Calculated properties

At the r2SCAN+rVV10 level, GaEt3 adsorbed on hydroxylated α-Al2O3(0001), with 15.3 bridging OH per nm² (coverage 0.73 per nm², intact) shows a minimum Ga-O distance between adsorbate Ga and surface O of 2.13 angstrom and a largest change in Ga-C bond length on adsorption of 0.042 angstrom.